Computed values

formula  system  theory  remark  mean QTAIM charge of the cations in cation plane 1 from the surface at the positive end of the polarization [e]  mean QTAIM charge of the cations in cation plane 2 from the surface at the positive end of the polarization [e]  mean QTAIM charge of the cations in cation plane 3 from the surface at the positive end of the polarization [e]  mean QTAIM charge of the cations in cation plane 4 from the surface at the positive end of the polarization [e]  mean QTAIM charge of the cations in cation plane 5 from the surface at the positive end of the polarization [e]
5-cation-layer free-standing R3 HfO2(111) slab  indexed on a 5.1 × 5.1 × 5.1 Å cell, at +1.5% biaxial strain, bare, faces named by its polarization as cut  r2SCAN+rVV10  not checked against measurements; the film left that phase as it relaxed, and what it became depends on the search  2.63  2.66  2.67  2.67  2.64